- monoclinic hafnium dioxide [No. 14], Re_Hf defect, net spin 3 μB at charge -2 and 2 μB at charge -3, in a metastable form at charge -3: r²SCAN + one-dimensional multiphonon theory with HSE06 coupling (remark: one charge is never the lowest (negative U); the spin is unsure; one charge would lose its carrier to a band; depends on where the coupling is taken; such values missed their lab check badly, and real capture can be far faster) direct multiphonon capture cross-section at 300 K (electron capture at charge -2) 1.2e-23 cm²
- wurtzite GaN [P63mc], Ge on Ga's site next to interstitial H, net spin 0 μB at charge +2 and 1 μB at charge +1, in a metastable form at charge +2: DD-r²SCAN + one-dimensional multiphonon theory with HSE06 coupling (remark: one charge is never the lowest (negative U); the pair isn't bound at some charges; from an extrapolated curve; such values missed their lab check badly, and real capture can be far faster) direct multiphonon capture cross-section at 300 K (electron capture at charge +2) 1.4e-13 cm²
- 4H-silicon carbide [No. 186], C_i defect, net spin 1 μB at charge -1 and 0 μB at charge -2: DD-r²SCAN + one-dimensional multiphonon theory with HSE06 coupling (remark: such values missed their lab check badly, and real capture can be far faster) direct multiphonon capture cross-section at 300 K (electron capture at charge -1) 1.2e-16 cm²